First-principles data

Q: What does r2SCAN+rVV10 give for polar orthorhombic (Pca21) HfO₂ with Li on 6.25% of the cation sites and compensating vacancies on 4.69% of the O sites (σ = 0, single SQS configuration, Hf₃₀Li₂O₆₁)?
A: The effective coordination number of Li is 4.1, the mean bond length of Li is 2.036 Å, the effective coordination number of Hf is 6.5, the mean bond length of Hf is 2.120 Å, the effective coordination number of O is 3.4 and the mean bond length of O is 2.118 Å.